Within DFT (r2SCAN), monoclinic KGeTaO5 [No. 15] is found to have a static εr of 24.7. Sr2ZnO2Br2 [C2/m] (-0.5% biaxial strain in the (100) plane) was studied in DFT (PBEsol), where its static εr equals 11.5. orthorhombic LaYMo2N6 [No. 38] ((010)-plane biaxial strain: -2.25%, cell clamped out of plane) was studied in DFT (PBEsol) (remark: doubtful), where its static εr equals 25.2. Within DFT (PBEsol), tetragonal ScGa5N6 [No. 115] is found to have a static εr of 11.2. Within DFT (PBEsol), trigonal ScLiS2 [No. 156] is found to have a static εr of 14.3. rhombohedral CaBi2SnO6 [No. 146] was studied in DFT (PBEsol), where its static εr equals 36.2. Within DFT (PBEsol), rhombohedral ZnIn2PbCl6 [No. 146] is found to have a static εr of 27.8. Within DFT (r2SCAN), monoclinic BaC2 (barium acetylide) [No. 12] (at the lattice parameters of CaC2) (remark: doubtful: a control may not isolate what it is meant to, or may not be quite as described) is found to have a static εr of 8.7.